First-principles data

SevenNet-0 (machine-learned potential) predicts that orthorhombic barium calcium hafnium oxide (BaCaHf2O6) in Pmm2 has a volume per atom of 14.4 Å^3/atom.